Simulation summary

We ran HSE06 on r2SCAN geometries on an O atom (bonded to 3 In and 1 Ga; to 2 In and 1 Ga without the defect; 2.85 Å from the defect) at an O vacancy holding two H (charge 0; as two H on metals; the missing O was bonded to 1 In, 1 Ga and 2 Zn; nearest metals Ga at 1.9 Å, Zn at 2.1 Å, Zn at 3.1 Å, In at 3.3 Å and In at 3.4 Å) in amorphous InGaZnO4 (cooled at 270 K/ps) (remark: such values missed their lab check; a learned potential made the glass; includes a lasting rearrangement of the glass; the sign means little, as η is near 1) and found that its NQCC C_Q for ¹⁷O is 3.40 MHz.

When an O atom (bonded to 1 In and 2 Ga; 3.36 Å from the defect) at an O vacancy (charge 0; the missing O was bonded to 2 In and 1 Ga; nearest metals In at 2.2 Å, In at 2.3 Å, Ga at 2.9 Å, In at 3.0 Å and Zn at 3.4 Å) in non-crystalline In–Ga–Zn oxide with [In]:[Ga]:[Zn] = 2:3:1 is calculated with LAK on r2SCAN geometries (remark: such values missed their lab check; a learned potential made the glass; it may ionize in a larger cell; the sign means little, as η is near 1), the NQCC C_Q for ¹⁷O is -4.99 MHz.

When an O atom (bonded to 3 In and 1 Ga; 2.98 Å from the defect) at an O vacancy (charge 0; the missing O was bonded to 3 In; nearest metals In at 1.8 Å, In at 2.2 Å, In at 2.3 Å, In at 2.8 Å and Ga at 3.8 Å) in amorphous In-Ga mixed oxide with a molar In-to-Ga ratio of 3:1 is calculated with r²SCAN (remark: such values missed their lab check; a learned potential made the glass), the NQCC C_Q for ¹⁷O is 2.53 MHz and the EFG tensor asymmetry is 0.63.

We ran HSE06 on r2SCAN geometries on an O atom (bonded to 3 In and 1 Ga at 1.90 to 2.38 Å) in non-crystalline In–Ga–Zn oxide with [In]:[Ga]:[Zn] = 3:2:1 (defect-free, quenched sample 2) (remark: such values missed their lab check; a learned potential made the glass) and found that its NQCC C_Q for ¹⁷O is -3.34 MHz.

We ran r²SCAN on an O atom (of a hydroxyl; neighbours In at 2.20 Å (which has 5 O), In at 2.24 Å (6 O), In at 2.35 Å (6 O); H at 0.990 Å; 0.99 Å from the defect) at interstitial H (charge -1; as a hydroxyl; nearest metals In at 2.6 Å, In at 2.7 Å, In at 2.8 Å, In at 2.9 Å and In at 3.0 Å) in amorphous In2O3 (remark: such values missed their lab check; a learned potential made the glass; metals trap two of the electrons, and in HSE06 such forms are almost never as stable as charge +1; includes a lasting rearrangement of the glass) and found that its NQCC C_Q for ¹⁷O is -4.68 MHz and its EFG tensor asymmetry is 0.44.

When an O atom (bonded to 2 In, 1 Ga and 1 Zn at 1.93 to 2.47 Å) in amorphous In-Ga-Zn oxide (In:Ga:Zn = 3:1:2) (defect-free, quenched sample 4) is calculated with LAK on r2SCAN geometries (remark: such values missed their lab check; a learned potential made the glass), the NQCC C_Q for ¹⁷O is 1.70 MHz.

We ran HSE06 on r2SCAN geometries on an O atom (bonded to 2 In and 2 Ga; 2.49 Å from the defect) at an O vacancy holding one H (charge -1; as H on metal; the missing O was bonded to 2 Ga and 1 Zn; nearest metals Ga at 1.7 Å, Ga at 1.9 Å, Zn at 2.4 Å, Ga at 2.6 Å and Ga at 3.7 Å) in non-crystalline In–Ga–Zn oxide with [In]:[Ga]:[Zn] = 2:1:1 (remark: such values missed their lab check; a learned potential made the glass; the structure isn't a minimum in HSE06; metals trap two of the electrons, and in HSE06 such forms are almost never as stable as charge +1) and found that its NQCC C_Q for ¹⁷O is 1.93 MHz.

We ran r²SCAN on an O atom (neighbours Ga at 1.86 Å (which has 5 O), Ga at 1.91 Å (3 O), Ga at 1.95 Å (5 O); 2.29 Å from the defect) at an O vacancy holding one H (charge -1; as H on metal; the missing O was bonded to 3 Ga; nearest metals Ga at 1.9 Å, Ga at 2.0 Å, Ga at 2.6 Å, Ga at 3.2 Å and Ga at 3.4 Å) in amorphous In-Ga oxide (In:Ga = 1:5) (remark: such values missed their lab check; a learned potential made the glass; metals trap two of the electrons, and in HSE06 such forms are almost never as stable as charge +1) and found that its NQCC C_Q for ¹⁷O is 3.41 MHz and its EFG tensor asymmetry is 0.39.

When an O atom (bonded to 4 Zn; 3.38 Å from the defect) at an O vacancy holding two H (charge +2; as one H on metal and a hydroxyl; the missing O was bonded to 2 In and 2 Zn; nearest metals Zn at 1.8 Å, In at 2.1 Å, In at 2.4 Å, Zn at 3.0 Å and Ga at 3.4 Å) in non-crystalline In–Ga–Zn oxide with [In]:[Ga]:[Zn] = 1:1:2 is calculated with HSE06 on r2SCAN geometries (remark: such values missed their lab check; a learned potential made the glass), the NQCC C_Q for ¹⁷O is 2.11 MHz.

We ran LAK on r2SCAN geometries on an O atom (bonded to 1 In and 3 Zn; 2.77 Å from the defect) at an O vacancy (charge 0; the missing O was bonded to 3 In and 1 Zn; nearest metals In at 2.0 Å, In at 2.0 Å, In at 2.7 Å, Zn at 2.7 Å and Zn at 2.9 Å) in amorphous In-Zn mixed oxide with a molar In-to-Zn ratio of 1:3 (remark: such values missed their lab check; a learned potential made the glass; it may ionize in a larger cell) and found that its NQCC C_Q for ¹⁷O is 2.82 MHz.

We ran HSE06 on r2SCAN geometries on an O atom (bonded to 3 Ga; 2.69 Å from the defect) at interstitial H (charge -1; as a hydroxyl; nearest metals Ga at 2.4 Å, Ga at 2.7 Å, Ga at 2.8 Å, Ga at 2.9 Å and Ga at 3.1 Å) in amorphous Ga2O3 (remark: such values missed their lab check; a learned potential made the glass; metals trap two of the electrons, and in HSE06 such forms are almost never as stable as charge +1) and found that its NQCC C_Q for ¹⁷O is 5.10 MHz.

We ran HSE06 on r2SCAN geometries on an O atom (bonded to 4 In; 3.58 Å from the defect) at an O vacancy (charge 0; the missing O was bonded to 1 In, 1 Ga and 1 Zn; nearest metals Ga at 1.5 Å, Zn at 1.6 Å, In at 2.1 Å, In at 3.2 Å and In at 3.4 Å) in non-crystalline In–Ga–Zn oxide with [In]:[Ga]:[Zn] = 4:2:3 (remark: such values missed their lab check; a learned potential made the glass) and found that its NQCC C_Q for ¹⁷O is 1.92 MHz.

We ran LAK on r2SCAN geometries on an O atom (bonded to 2 Ga and 1 Zn; 2.62 Å from the defect) at an O vacancy holding one H (charge -1; as H on metal; the missing O was bonded to 2 Ga and 2 Zn; nearest metals Zn at 1.9 Å, Ga at 2.1 Å, Ga at 2.1 Å, Zn at 2.2 Å and Zn at 3.2 Å) in amorphous Ga-Zn mixed oxide with a molar Ga-to-Zn ratio of 1:1 (remark: such values missed their lab check; a learned potential made the glass; metals trap two of the electrons, and in HSE06 such forms are almost never as stable as charge +1) and found that its NQCC C_Q for ¹⁷O is 5.53 MHz.

We ran HSE06 on r2SCAN geometries on an O atom (bonded to 3 In and 1 Ga; to 2 In and 1 Ga without the defect; 2.82 Å from the defect) at interstitial H (charge -1; as a hydroxyl; nearest metals Ga at 2.4 Å, In at 2.4 Å, Zn at 2.6 Å, In at 2.8 Å and In at 3.1 Å) in non-crystalline In–Ga–Zn oxide with [In]:[Ga]:[Zn] = 10:1:1 (remark: such values missed their lab check; a learned potential made the glass; metals trap two of the electrons, and in HSE06 such forms are almost never as stable as charge +1; includes a lasting rearrangement of the glass) and found that its NQCC C_Q for ¹⁷O is 2.88 MHz.

We ran LAK on r2SCAN geometries on an O atom (bonded to 1 Ga and 2 Zn; 3.46 Å from the defect) at an O vacancy (charge 0; the missing O was bonded to 2 Ga and 1 Zn; nearest metals Ga at 1.3 Å, Ga at 1.7 Å, Zn at 2.3 Å, Ga at 3.1 Å and Zn at 3.1 Å) in amorphous In-Ga-Zn oxide (In:Ga:Zn = 1:3:6) (remark: such values missed their lab check; a learned potential made the glass) and found that its NQCC C_Q for ¹⁷O is 4.53 MHz.

When an O atom (bonded to 2 In and 2 Ga; 3.77 Å from the defect) at interstitial H (charge +1; as a hydroxyl; nearest metals Ga at 2.4 Å, Ga at 2.4 Å, Ga at 2.7 Å, Ga at 2.8 Å and Ga at 3.0 Å) in amorphous In-Ga mixed oxide with a molar In-to-Ga ratio of 1:2 is calculated with r²SCAN (remark: such values missed their lab check; a learned potential made the glass; includes a lasting rearrangement of the glass; the sign means little, as η is near 1), the NQCC C_Q for ¹⁷O is -1.92 MHz and the EFG tensor asymmetry is 0.94.

We ran LAK on r2SCAN geometries on an O atom (bonded to 2 In and 1 Ga; to 3 In and 1 Ga without the defect; 2.33 Å from the defect) at an O vacancy (charge 0; the missing O was bonded to 2 In and 1 Ga; nearest metals Ga at 1.6 Å, In at 1.9 Å, In at 2.6 Å, In at 3.5 Å and In at 3.7 Å) in amorphous In-Ga-Zn oxide (In:Ga:Zn = 3:1:1) (remark: such values missed their lab check; a learned potential made the glass; it may ionize in a larger cell) and found that its NQCC C_Q for ¹⁷O is 3.63 MHz.

When an O atom (bonded to 3 In and 1 Zn; 2.54 Å from the defect) at an O vacancy holding two H (charge 0; as two H on metals; the missing O was bonded to 2 In and 2 Zn; nearest metals In at 2.2 Å, In at 2.2 Å, Zn at 2.6 Å, Zn at 3.1 Å and In at 3.7 Å) in non-crystalline In–Ga–Zn oxide with [In]:[Ga]:[Zn] = 2:1:2 is calculated with LAK on r2SCAN geometries (remark: such values missed their lab check; a learned potential made the glass), the NQCC C_Q for ¹⁷O is 1.41 MHz.